{"formula": "hydroxylated wurtzite ZnO(0001), with 5.6 bridging OH per nm²", "case": "surface O atom (bonded to Zn, and to Sn of the adsorbate; 0.6 Å above the adsorbate-free surface's top heavy atom) beside the adsorbed product of the step O-H* + SnI4 → O-SnI3* + HI, coverage 0.92 per nm²", "xc": "r2SCAN+rVV10", "remark": "the slab has an unscreened polarization field; the product may have lower forms", "d_O-Zn [Å]": 1.93, "O(surface)-Sn(adsorbate) bond distance [Å]": 1.90}